amorphous HfO2 bearing 6.7 OH groups per square nanometer, C atom (in C6H17HfN2O; bonded to 2 H, N and C; 2.5 Å above the adsorbate-free surface's top heavy atom) of the adsorbed product of the step O-Hf(NEtMe)3* + H2O → O-Hf(NEtMe)2(OH)* + HNEtMe (earlier: Hf(NEtMe)4 binds at O-H and loses NEtMe as HNEtMe), adsorption density 0.84 nm⁻² | r2SCAN ΔSCF on r2SCAN+rVV10 geometries (remark: its lab check passed, but had no case like this; one small patch, and a learned potential made the glass; the product may have lower forms) | C 1s BE (vs. E_vac of the adsorbate-free surface, one-point calibration to experiment) 289.74 eV
amorphous SiO2 slab bearing 4.1 OH per square nanometer of surface, band of the rock of CH3 bonded to C (mixed with the C-C stretch of CH3 bonded to C; 2 modes per cell) at the reacting site before the step O-H* + O-Ru(EtCp)* → (O)2Ru* + EtCpH (earlier: Ru(EtCp)(dmpd) binds at O-H and loses dmpd as Hdmpd; dmpd = 2,4-dimethylpentadienyl), computational cell 1.5 nm² in area | DFT-PBEsol (remark: not checked against measurements; one small patch, and a learned potential made the glass) | infrared intensity per cell for polarization perpendicular to the surface 1.4 km/mol